Simulation summary

formula; space group; method; calculated E_gap [eV]
Pd2MnTe3; C2/m, #12; r2SCAN meta-GGA; 0.0